* K4Au4Se3S in Pm: HSE12 (remark: doubtful: it includes the strain energy of another functional's geometry) excess enthalpy over a mechanical mixture of Pnma KAuS and Pnma KAuSe -0.333 meV per atom